DFT results

Formula  Symmetry  Case  Theory  Remark  Minimum Al–N distance at maximum stress among atoms that are neighbors in the unstrained crystal [angstrom]  Maximum Al–N bond length at peak stress (bonds as defined in the unstrained crystal) [angstrom]  Minimum B–N distance at maximum stress among atoms that are neighbors in the unstrained crystal [angstrom]  Maximum B–N bond length at peak stress (bonds as defined in the unstrained crystal) [angstrom]
AlN  P63mc, no. 186  ordered alloy formed by replacing 1 out of every 2 Al atoms with B, wurtzite structure, neutral AlBN2 cell of symmetry Cm, B fills whole (0001) planes, in shear on (10-10) along [-12-10], other stresses relaxed  r2SCAN  the cell distorts with no load, and only one orientation of that was followed; B has broken a bond, so the cell is no longer wurtzite  1.85  1.94  1.49  1.50